DFT results

According to r2SCAN + T-matrix and Boltzmann transport, an Ir_C center in C (Fd-3m) (charge state -1, free-carrier scattering neglected) (remark: this method missed its lab check on dopants that give free carriers) has a lattice thermal conductivity at room temperature for a defect concentration of 1 × 10¹⁷ cm⁻³ of 2300 W m-1 K-1, a lattice thermal conductivity at room temperature for a defect concentration of 1 × 10¹⁸ cm⁻³ of 2080 W m-1 K-1, a lattice thermal conductivity (LTC) with 1 × 10^19 defects/cm^3 at room temperature of 1250 W m-1 K-1 and a kph (300 K, defect conc. 1e20 cm⁻³) of 344 W m-1 K-1.

According to ωB97M-V/C-PCM//B3LYP-D4, the aqueous cleavage of the Ge-O bond of Ge(OGeH3)2(OH)-OGeH3 (a cluster model of GeO2) by H2O2 (keeping its O-O bond) (3 further explicit waters, etchant at 1 mol/L, associative path) (remark: this method missed its lab check) has a Gibbs free energy barrier at 25 °C (largest rise from the reactants or any preceding minimum) of 68.5 kJ/mol and a log10 k (Eyring, per bond, k in s⁻¹, 25 °C, 1 M etchant) of 0.8.